Relaxed structures from a DFT study of interstitial Ni at the P core of the 90° Shockley partial in GaP (F-43m)

They can include metastable forms and reference structures, such as a clean host or a free molecule. Learned potentials proposed many of the starting structures, and made any amorphous part.

The defect in the dipole's cell (Ga288NiP288, charge +2), relaxed in r2SCAN:
577
Lattice="18.8726 -18.9398 0.0166 21.1277 18.9398 -0.0294 0 0 15.4207" pbc="T T T"
P 10.56 -9.856 0.018
P 17.283 -9.843 0.007
Ga 19.512 -9.063 0.005
P 19.54 -6.701 0.006
P 26.136 -6.739 -0.001
Ga 28.349 -5.996 0.015
Ga 8.26 -5.904 0.015
Ga 15.095 -5.897 0.002
Ga 21.767 -5.916 0.002
P 21.882 -3.552 -0.001
P 28.379 -3.645 0.001
P 34.787 -3.582 0.029
P 8.176 -3.537 0.01
P 15.211 -3.534 0
Ga 3.654 -2.77 0.006
Ga 17.485 -2.752 0.004
P 3.33 -0.407 0.028
P 17.8 -0.401 0.011
Ga 7.585 0.418 0.044
P 20.336 2.76 0
P 13.824 2.891 0.003
Ga 16.019 3.618 0.005
Ga 22.584 3.556 -0.004
P 29.458 5.809 0.05
P 22.687 5.916 0.001
P 16.078 5.958 0.01
Ga 18.285 6.732 0.001
Ga 24.931 6.688 0.007
P 11.671 9.061 -0.01
P 18.295 9.085 0.006
P 24.957 9.057 0
Ga 13.88 9.828 0.027
Ga 27.194 9.84 0.011
Ga 20.506 9.87 -0.003
P 20.46 12.232 -0.008
P 27.163 12.215 -0.007
Ga 16.025 12.996 0.01
Ga 22.676 13.014 -0.013
P 22.565 15.377 -0.024
Ga 18.097 16.166 -0.014
Ga 29.51 3.394 0.129
P 13.841 12.173 0.065
Ga 30.585 -2.955 0.163
Ga 13.392 0.597 0.235
P 31.069 -0.68 0.572
Ga 11.159 0.621 1.286
P 33.052 -0.461 1.574
P 11.759 -3.428 1.805
P 10.57 2.854 1.827
Ga 33.08 3.618 1.843
P 16.338 -16.161 1.918
Ga 18.556 -15.364 1.935
P 18.436 -13.008 1.934
P 25.05 -12.985 1.917
Ga 13.961 -12.217 1.94
Ga 20.65 -12.221 1.931
P 20.611 -9.864 1.931
P 27.219 -9.856 1.918
P 13.922 -9.842 1.934
Ga 16.166 -9.054 1.938
Ga 22.823 -9.076 1.93
Ga 29.441 -9.134 1.93
P 29.424 -6.804 1.933
P 16.194 -6.684 1.942
P 22.842 -6.722 1.929
P 9.447 -6.646 1.937
Ga 25.056 -5.955 1.926
Ga 18.441 -5.908 1.936
Ga 11.703 -5.825 1.882
P 25.131 -3.6 1.921
P 4.816 -3.549 1.943
P 18.56 -3.544 1.94
Ga 27.34 -2.865 1.931
Ga 14.113 -2.704 1.913
Ga 20.81 -2.749 1.926
P 27.615 -0.517 1.87
P 21.129 -0.396 1.908
Ga 23.399 0.4 1.856
Ga 37.768 0.424 1.872
P 4.082 2.763 1.918
P 17.042 2.764 1.934
P 23.708 2.751 1.911
Ga 25.999 3.5 1.919
Ga 6.246 3.613 1.884
Ga 19.262 3.561 1.931
Ga 12.734 3.696 1.9
P 19.361 5.922 1.929
P 26.066 5.877 1.925
P 32.82 5.926 1.92
P 12.773 6.015 1.928
Ga 14.991 6.733 1.936
Ga 21.584 6.713 1.927
Ga 8.372 6.753 1.88
P 28.339 9.041 1.937
P 14.987 9.073 1.949
P 21.612 9.077 1.925
Ga 17.188 9.865 1.932
Ga 23.839 9.861 1.925
P 17.14 12.221 1.93
P 23.806 12.229 1.918
Ga 19.341 13.011 1.92
Ga 26.035 13.021 1.921
P 19.226 15.372 1.905
Ga 21.422 16.168 1.9
P 21.126 18.533 1.887
Ga 9.436 -9.044 1.951
Ga 31.617 -6.035 2.032
Ga 33.667 -2.783 1.951
Ga 7.046 -2.728 1.969
P 14.592 -0.382 1.998
Ga 4.421 0.41 1.96
Ga 16.807 0.406 1.967
Ga 28.326 6.643 1.964
P 31.546 -3.696 2.144
P 6.712 -0.363 2.058
P 30.62 2.47 2.113
Ga 29.78 0.263 2.318
Ni 32.75 1.45 2.591
P 11.215 -0.343 3.529
Ga 26.114 -9.111 3.849
P 12.809 -6.633 3.838
P 28.308 -3.782 3.85
Ga 24.1 -2.775 3.847
Ga 10.71 -2.666 3.777
P 3.306 -0.417 3.849
P 24.363 -0.418 3.827
P 36.675 -0.402 3.779
Ga 1.073 0.407 3.835
Ga 26.572 0.367 3.757
P 13.741 2.78 3.819
P 7.32 2.898 3.836
Ga 22.598 3.552 3.841
Ga 36.345 3.554 3.826
Ga 9.514 3.682 3.765
P 22.699 5.919 3.847
P 9.477 6.009 3.801
Ga 24.943 6.698 3.846
P 24.976 9.075 3.847
P 20.452 12.219 3.846
P 27.213 12.267 3.843
Ga 22.666 13.003 3.842
P 22.548 15.366 3.83
Ga 18.117 16.167 3.83
P 19.66 -16.174 3.862
Ga 21.858 -15.369 3.861
P 15.083 -13.019 3.868
P 21.75 -13.018 3.86
Ga 17.314 -12.221 3.864
Ga 23.95 -12.226 3.855
P 10.559 -9.869 3.874
P 17.281 -9.858 3.862
P 23.908 -9.879 3.856
Ga 19.51 -9.073 3.86
Ga 12.793 -9.028 3.859
P 26.108 -6.777 3.855
P 19.54 -6.711 3.86
Ga 28.328 -6.097 3.861
Ga 15.077 -5.874 3.87
Ga 21.764 -5.92 3.857
Ga 8.326 -5.81 3.869
P 21.875 -3.56 3.854
P 34.811 -3.569 3.856
P 15.169 -3.502 3.879
P 8.34 -3.393 3.865
Ga 3.63 -2.78 3.86
Ga 17.463 -2.739 3.867
P 17.809 -0.39 3.918
Ga 13.483 0.417 3.901
Ga 20.07 0.406 3.865
Ga 34.467 0.445 3.882
P 27.099 2.69 3.867
P 20.35 2.761 3.852
P 34.067 2.805 3.909
Ga 15.962 3.557 3.855
P 29.444 5.804 3.906
P 16.048 5.915 3.861
Ga 18.263 6.704 3.855
Ga 31.67 6.677 3.882
Ga 11.684 6.76 3.853
P 11.669 9.089 3.857
P 18.283 9.063 3.854
Ga 13.889 9.821 3.882
Ga 20.496 9.857 3.852
Ga 27.217 9.874 3.855
P 13.863 12.157 3.916
Ga 16.035 13.001 3.853
Ga 7.638 0.595 4.017
Ga 29.461 3.392 3.962
Ga 30.422 -2.929 4.091
P 29.862 -0.629 4.63
Ga 10.072 0.617 5.305
P 27.792 -0.623 5.512
P 33.447 -0.469 5.737
Ga 37.768 0.413 5.731
P 10.534 2.871 5.7
Ga 8.378 6.747 5.741
P 21.144 18.538 5.738
P 16.33 -16.17 5.795
Ga 18.549 -15.372 5.794
P 18.431 -13.014 5.793
P 25.051 -12.981 5.791
Ga 13.953 -12.207 5.795
Ga 20.646 -12.225 5.79
P 20.608 -9.867 5.79
P 27.223 -9.856 5.776
P 13.927 -9.835 5.782
Ga 16.169 -9.056 5.788
Ga 22.82 -9.079 5.783
Ga 29.439 -9.113 5.803
Ga 9.435 -9.044 5.801
P 29.429 -6.78 5.808
P 16.201 -6.691 5.785
P 22.839 -6.726 5.786
P 9.444 -6.648 5.796
Ga 25.054 -5.967 5.783
Ga 18.445 -5.912 5.787
Ga 11.697 -5.829 5.782
P 4.802 -3.567 5.78
P 18.565 -3.551 5.785
P 25.117 -3.616 5.782
P 11.746 -3.429 5.775
Ga 27.327 -2.925 5.76
Ga 20.812 -2.754 5.783
Ga 33.735 -2.831 5.801
Ga 7.026 -2.744 5.774
Ga 14.071 -2.68 5.824
P 6.543 -0.403 5.831
P 21.125 -0.401 5.792
Ga 4.322 0.412 5.78
Ga 16.667 0.412 5.833
Ga 23.358 0.413 5.769
P 4.082 2.77 5.771
P 17.024 2.761 5.785
P 23.684 2.761 5.777
Ga 25.959 3.535 5.764
Ga 6.253 3.618 5.79
Ga 12.759 3.604 5.761
Ga 19.256 3.552 5.776
Ga 32.909 3.584 5.842
P 12.761 5.949 5.769
P 19.359 5.916 5.78
P 26.049 5.901 5.781
P 32.842 5.939 5.805
Ga 14.975 6.71 5.79
Ga 21.585 6.705 5.775
Ga 28.307 6.664 5.808
P 14.981 9.055 5.805
P 21.611 9.069 5.777
P 28.333 9.054 5.787
Ga 17.186 9.848 5.779
Ga 23.839 9.85 5.775
P 17.144 12.203 5.772
P 23.801 12.218 5.768
Ga 19.343 13.007 5.773
Ga 26.029 13.006 5.766
P 19.228 15.371 5.761
Ga 21.426 16.17 5.758
Ga 31.635 -6.038 5.86
P 31.602 -3.699 5.934
P 14.356 -0.323 5.941
P 30.699 2.694 5.938
Ga 31.294 0.401 6.197
P 9.766 -0.397 7.424
Ga 10.404 -2.704 7.624
P 24.524 -0.411 7.627
Ga 26.831 0.379 7.569
Ga 34.536 0.374 7.614
Ga 9.495 3.663 7.645
P 19.665 -16.176 7.719
Ga 21.862 -15.372 7.718
P 15.079 -13.007 7.723
P 21.759 -13.014 7.716
Ga 17.311 -12.216 7.722
Ga 23.953 -12.192 7.711
P 10.554 -9.851 7.736
P 17.277 -9.852 7.719
P 23.925 -9.844 7.711
Ga 19.507 -9.067 7.717
Ga 26.139 -9.07 7.704
Ga 12.797 -9.049 7.714
P 12.833 -6.667 7.692
P 19.538 -6.704 7.718
P 26.155 -6.72 7.711
Ga 28.372 -5.966 7.728
Ga 8.259 -5.902 7.724
Ga 15.093 -5.898 7.714
Ga 21.767 -5.916 7.714
P 21.882 -3.551 7.712
P 28.432 -3.602 7.72
P 34.832 -3.645 7.712
P 8.175 -3.536 7.719
P 15.209 -3.535 7.711
Ga 3.656 -2.773 7.718
Ga 17.482 -2.752 7.715
Ga 24.112 -2.758 7.701
P 3.339 -0.408 7.744
P 17.797 -0.401 7.722
P 36.747 -0.418 7.67
Ga 1.079 0.403 7.717
Ga 20.039 0.409 7.702
P 27.11 2.724 7.675
P 34.09 2.721 7.722
P 7.347 2.784 7.692
P 20.333 2.762 7.71
P 13.824 2.89 7.712
Ga 16.02 3.617 7.715
Ga 22.581 3.559 7.703
Ga 36.314 3.571 7.699
P 22.685 5.919 7.709
P 29.433 5.854 7.744
P 9.469 5.989 7.665
P 16.08 5.957 7.717
Ga 11.684 6.727 7.694
Ga 18.286 6.732 7.709
Ga 24.928 6.69 7.711
Ga 31.669 6.7 7.725
P 11.673 9.058 7.7
P 18.295 9.085 7.711
P 24.956 9.059 7.708
Ga 13.882 9.819 7.735
Ga 27.193 9.84 7.715
Ga 20.508 9.867 7.706
P 20.462 12.229 7.702
P 27.162 12.215 7.701
Ga 16.048 12.949 7.707
Ga 22.678 13.011 7.698
P 22.566 15.375 7.687
Ga 18.122 16.152 7.695
Ga 7.584 0.417 7.755
Ga 29.415 3.463 7.8
P 13.851 12.162 7.773
Ga 30.653 -2.896 7.918
Ga 13.391 0.596 7.945
P 31.256 -0.603 8.438
Ga 11.159 0.62 8.995
P 33.31 -0.6 9.369
P 11.758 -3.426 9.515
P 10.57 2.852 9.537
P 16.341 -16.168 9.638
Ga 18.555 -15.366 9.644
P 18.437 -13.01 9.644
P 25.052 -12.984 9.627
Ga 13.914 -12.249 9.65
Ga 20.651 -12.22 9.641
P 13.908 -9.862 9.644
P 20.614 -9.862 9.64
P 27.22 -9.857 9.628
Ga 16.153 -9.066 9.648
Ga 22.827 -9.07 9.64
Ga 29.442 -9.138 9.639
P 29.428 -6.809 9.642
P 22.851 -6.714 9.638
P 9.445 -6.639 9.648
Ga 18.436 -5.912 9.646
Ga 25.067 -5.939 9.634
Ga 11.702 -5.822 9.592
P 25.153 -3.579 9.627
Ga 33.742 -2.92 9.649
Ga 27.368 -2.829 9.636
Ga 14.112 -2.703 9.623
Ga 20.805 -2.749 9.635
P 27.681 -0.469 9.559
P 21.126 -0.395 9.618
Ga 23.395 0.403 9.565
Ga 37.768 0.413 9.608
P 4.089 2.762 9.628
P 17.043 2.766 9.645
P 23.696 2.754 9.622
Ga 32.84 3.436 9.637
Ga 25.98 3.511 9.63
Ga 6.25 3.613 9.594
Ga 19.263 3.564 9.643
Ga 12.734 3.694 9.61
P 32.795 5.841 9.631
P 19.361 5.925 9.641
P 26.056 5.886 9.636
P 12.774 6.011 9.637
Ga 14.993 6.727 9.645
Ga 21.585 6.713 9.639
Ga 8.373 6.752 9.59
P 21.612 9.077 9.638
P 28.334 9.054 9.648
Ga 17.193 9.853 9.645
Ga 23.84 9.859 9.637
P 17.148 12.205 9.646
P 23.805 12.227 9.631
Ga 19.345 13.004 9.633
Ga 26.035 13.017 9.633
P 19.233 15.364 9.622
Ga 21.427 16.165 9.615
P 21.129 18.53 9.606
Ga 9.434 -9.034 9.664
P 16.188 -6.693 9.652
Ga 31.625 -6.06 9.742
P 4.816 -3.552 9.655
P 18.556 -3.547 9.65
Ga 7.045 -2.729 9.681
P 14.591 -0.381 9.709
Ga 4.423 0.409 9.676
Ga 16.806 0.407 9.679
Ga 28.31 6.662 9.674
P 14.991 9.064 9.657
P 6.714 -0.364 9.77
P 30.493 2.646 9.773
P 31.581 -3.725 9.864
Ga 29.836 0.357 10.049
P 11.215 -0.342 11.239
Ga 26.587 0.372 11.449
Ga 34.293 0.391 11.425
P 12.809 -6.632 11.547
P 28.314 -3.781 11.548
Ga 24.101 -2.771 11.55
Ga 10.71 -2.665 11.488
P 24.375 -0.413 11.528
P 36.597 -0.409 11.471
P 34.067 2.742 11.529
P 13.741 2.78 11.53
P 7.321 2.896 11.547
Ga 36.314 3.559 11.524
Ga 9.514 3.679 11.475
P 9.476 6.006 11.51
P 22.547 15.364 11.547
Ga 18.115 16.173 11.539
P 19.671 -16.176 11.565
Ga 21.865 -15.369 11.568
P 15.076 -13.018 11.569
P 21.752 -13.018 11.568
Ga 17.309 -12.224 11.569
Ga 23.951 -12.225 11.564
P 10.557 -9.866 11.582
P 17.279 -9.86 11.57
P 23.909 -9.878 11.565
Ga 19.508 -9.073 11.568
Ga 26.114 -9.111 11.558
Ga 12.79 -9.027 11.564
P 26.109 -6.775 11.562
P 19.54 -6.711 11.568
Ga 28.329 -6.099 11.567
Ga 15.076 -5.874 11.578
Ga 21.765 -5.919 11.564
Ga 8.325 -5.808 11.581
P 21.876 -3.558 11.559
P 34.829 -3.612 11.596
P 15.169 -3.502 11.589
P 8.339 -3.391 11.576
Ga 3.629 -2.782 11.573
Ga 17.463 -2.738 11.577
P 3.303 -0.419 11.563
P 17.809 -0.389 11.628
Ga 1.068 0.402 11.554
Ga 13.483 0.417 11.612
Ga 20.07 0.407 11.576
P 27.079 2.702 11.581
P 20.351 2.763 11.566
Ga 15.962 3.557 11.567
Ga 22.6 3.553 11.56
P 29.43 5.85 11.626
P 16.049 5.914 11.574
P 22.699 5.919 11.563
Ga 18.263 6.706 11.57
Ga 24.943 6.697 11.566
Ga 31.677 6.679 11.561
Ga 11.684 6.755 11.562
P 11.668 9.083 11.566
P 18.282 9.065 11.574
P 24.975 9.074 11.562
Ga 13.891 9.804 11.591
Ga 20.495 9.856 11.566
Ga 27.216 9.872 11.574
P 13.869 12.134 11.625
P 20.451 12.218 11.563
P 27.213 12.266 11.558
Ga 16.044 12.971 11.579
Ga 22.666 13.002 11.556
Ga 7.639 0.594 11.729
Ga 29.404 3.462 11.69
Ga 30.432 -2.939 11.785
P 29.849 -0.632 12.289
Ga 10.073 0.617 13.018
P 27.792 -0.626 13.207
P 33.398 -0.453 13.386
Ga 37.708 0.401 13.423
P 10.533 2.871 13.412
P 21.108 18.537 13.444
P 16.342 -16.172 13.468
Ga 18.557 -15.373 13.486
P 18.431 -13.014 13.498
P 25.05 -12.983 13.5
Ga 13.956 -12.204 13.495
Ga 20.646 -12.226 13.497
P 20.607 -9.868 13.498
P 27.22 -9.861 13.485
P 13.928 -9.833 13.488
Ga 16.17 -9.054 13.496
Ga 22.819 -9.081 13.492
Ga 29.435 -9.12 13.51
Ga 9.435 -9.044 13.509
P 29.422 -6.79 13.514
P 16.202 -6.69 13.493
P 22.836 -6.727 13.493
P 9.444 -6.647 13.507
Ga 25.051 -5.969 13.49
Ga 18.447 -5.911 13.495
Ga 11.698 -5.828 13.491
P 4.802 -3.568 13.492
P 18.567 -3.55 13.494
P 25.111 -3.617 13.483
P 11.746 -3.429 13.486
Ga 27.321 -2.932 13.455
Ga 20.815 -2.753 13.49
Ga 33.71 -2.815 13.504
Ga 7.026 -2.744 13.486
Ga 14.071 -2.679 13.535
P 6.543 -0.403 13.543
P 21.132 -0.401 13.499
Ga 4.322 0.412 13.491
Ga 16.667 0.412 13.545
Ga 23.367 0.412 13.475
P 4.081 2.769 13.481
P 17.024 2.761 13.497
P 23.693 2.76 13.496
Ga 25.972 3.53 13.499
Ga 6.252 3.616 13.501
Ga 12.758 3.604 13.473
Ga 19.257 3.551 13.49
Ga 32.935 3.559 13.476
P 12.76 5.949 13.48
P 19.359 5.916 13.494
P 26.053 5.898 13.502
P 32.851 5.921 13.481
Ga 8.376 6.743 13.45
Ga 14.975 6.709 13.504
Ga 21.585 6.704 13.49
Ga 28.311 6.661 13.545
P 14.98 9.054 13.521
P 21.611 9.069 13.491
P 28.334 9.052 13.51
Ga 23.839 9.849 13.489
Ga 17.183 9.852 13.502
P 17.139 12.209 13.509
P 23.802 12.217 13.481
Ga 19.336 13.014 13.488
Ga 26.029 13.006 13.479
P 19.218 15.379 13.478
Ga 21.417 16.172 13.472
Ga 31.63 -6.057 13.558
P 31.592 -3.726 13.626
P 30.711 2.695 13.613
P 14.356 -0.323 13.652
Ga 31.236 0.389 13.855
P 9.767 -0.397 15.135
Ga 10.405 -2.705 15.335
P 24.526 -0.416 15.335
Ga 26.835 0.369 15.287
Ga 34.465 0.383 15.298
P 34.167 2.764 15.341
P 19.657 -16.176 15.423
Ga 21.856 -15.375 15.426
P 15.095 -12.99 15.424
P 21.754 -13.017 15.425
Ga 17.324 -12.204 15.428
Ga 23.948 -12.198 15.42
P 23.917 -9.853 15.421
Ga 26.129 -9.084 15.413
Ga 12.802 -9.047 15.419
P 12.834 -6.666 15.402
Ga 24.113 -2.763 15.409
P 36.692 -0.408 15.384
Ga 1.066 0.402 15.413
Ga 20.044 0.406 15.411
P 27.159 2.708 15.4
P 7.346 2.784 15.404
Ga 36.374 3.594 15.365
Ga 9.494 3.664 15.356
P 9.468 5.991 15.376
Ga 11.683 6.73 15.405
Ga 31.675 6.695 15.399
